First-principles data

LDA run on La,Ta co-doped antipolar orthorhombic Pbca Hf0.5Zr0.5O2 with 3.12% La and 3.12% Ta on the cation sites, cell and ions relaxed to zero stress, single Hf15Zr15LaTaO64 SQS cell (remark: not checked against measurements) finished: energy referenced to the polar Pca21 structure = -16.7 meV per formula unit
HSE06 on r2SCAN+rVV10 geometries run on antipolar orthorhombic (Pbca) HfO2 with Ba on 3.12% of the cation sites and compensating vacancies on 1.56% of the O sites, stress-free, one quasi-random Hf31BaO63 cell (remark: not checked against measurements) finished: energy referenced to the polar Pca21 structure = -15.7 meV per formula unit
r²SCAN run on antipolar orthorhombic (Pbca) Hf0.5Zr0.5O2 doped with 6.25 cat.% Si, cell and ions relaxed to zero stress, single Hf15Zr15Si2O64 SQS cell (remark: not checked against measurements) finished: energy referenced to the polar Pca21 structure = 25.3 meV per formula unit
HSE06 on r2SCAN+rVV10 geometries run on tetragonal (P42/nmc) Hf0.5Zr0.5O2 with Co on 3.12% of the cation sites and compensating vacancies on 1.56% of the O sites, stress-free, one quasi-random Zr16Hf15CoO63 cell (remark: the same calculation in r2SCAN+rVV10 missed its lab check) finished: energy referenced to the polar Pca21 structure = 38.3 meV per formula unit
r²SCAN run on antipolar o-ZrO2 (Pbca) with 9.38% Mg cation substitution compensated by 4.69% vacancies on the O sublattice, cell and ions relaxed to zero stress, single Zr29Mg3O61 SQS cell (remark: not checked against measurements; a more distorted form of the stress-free polar phase is lower) finished: energy referenced to the polar Pca21 structure = -13.9 meV per formula unit
r²SCAN run on t-phase ZrO2 (space group P42/nmc) with 3.12 cation% Lu and 3.12 cation% Ta, cell and ions relaxed to zero stress, single Zr30LuTaO64 SQS cell (remark: the same calculation in r2SCAN+rVV10 missed its lab check) finished: energy referenced to the polar Pca21 structure = 29.8 meV per formula unit
LDA run on Be-doped monoclinic Hf0.5Zr0.5O2 (P21/c) with Be on 3.12% of cation sites and charge-compensating vacancies on 1.56% of O sites, cell and ions relaxed to zero stress, single Zr16Hf15BeO63 SQS cell (remark: not checked against measurements) finished: energy referenced to the polar Pca21 structure = -44.8 meV per formula unit
HSE06 on r2SCAN+rVV10 geometries run on In-doped monoclinic Hf0.5Zr0.5O2 (P21/c) with In on 12.5% of cation sites and charge-compensating vacancies on 3.12% of O sites, cell and ions relaxed to zero stress, single Hf14Zr14In4O62 SQS cell (remark: not checked against measurements) finished: energy referenced to the polar Pca21 structure = -60.2 meV per formula unit